DFT results

Crystal, Case, Method, Remark, Result
OH-covered wurtzite CoO(0001) (5.7 bridging OH/nm²) as a model for the native oxide on Co, "H2O adsorbed on a full inhibitor layer of acetylacetone (enol) (bound by Hacac + OH* → C5H7O2* + H2O; 2.8 per nm²), slab cell with a surface area of 1.40 nm²", r²SCAN+rVV10, includes a rearrangement of the surface, nearest-neighbor distance from the molecule's O to surface Co 2.03 Å; nearest-neighbor distance from the molecule's H to surface O 1.50 Å; relative lengthening of the molecule's most elongated O-H bond upon adsorption 8 %; Bader net charge of the adsorbate -0.01 e
bare Co(0001), "MoO2Cl2 adsorbed on a full inhibitor layer of (dimethylamino)trimethylsilane (bound by SiMe3(NMe2) → SiC5H14N* + ½ H2; 2.0 per nm²), less one molecule per cell,, 1.47 nm² cell", r²SCAN+rVV10, -, "nearest-neighbor distance from the molecule's O to surface Co 1.99 Å; nearest-neighbor distance from the molecule's Mo to surface Co 2.38 Å; vertical position of the precursor's Mo atom relative to the topmost non-hydrogen atom of the unperturbed layer, positive above -3.1 Å; Bader net charge of the adsorbate -1.45 e"